[rev-vdW-DF2] Al(iPr-amd) adsorbed on Cu(111), iPr-amd: N,N'-diisopropylacetamidinate: shortest Al–Cu bond length between adsorbate and surface = 2.44 angstrom, Al–C bond distance in the adsorbate = 2.36 angstrom, maximum C-C bond length within the adsorbate = 1.53 angstrom, Al–N bond distance in the adsorbate = 1.94 angstrom, d_max(C-N) within the adsorbate = 1.46 angstrom